First-principles data

PBE0-D3(BJ)//ωB97X-D3(BJ) run on reactant complex of the gas-phase oxidative addition Rh(acac) + HBr → RhH(acac)Br, triplet; acac: acetylacetonate (remark: not checked against measurements; a ground state's spin is unsure) finished: enthalpy at 298 K relative to the separated reactants = -64.3 kJ/mol